First-principles data

Task: estimate the SevenNet-0+D3(BJ) (machine-learned potential) result for AsBi₃O₇ [P1̄].
Answer: ΔE_f -1.36 eV per atom

Q: What does DFT-PBE give for CoNi₃Si₄ [R3]?
A: The density is 6.389 g/cc, the mean nearest-neighbour distance is 2.352 Å, the a is 6.362 Å, the c is 7.727 Å and the mean Co-site bond distance (CN = 13) is 2.569 Å.

Q: What does MACE-MPA-0 (machine-learned potential) give for Mg2SnGeO6 [R3]?
A: The C44 is 69.05 GPa, the VRH Poisson's ratio is 0.272, the polycrystalline longitudinal elastic wave velocity v_l is 7.093 km/s, the isotropic aggregate V_S is 3.968 km/s and the Debye temperature from elastic constants is 593.1 K.

Task: estimate the DFT-PBEsol result for Al₃C₅Hf₃ [P6₃/mmc].
Answer: electronic DOS in a window of about ±0.4 eV centered on the Fermi energy 0.084 states/eV per atom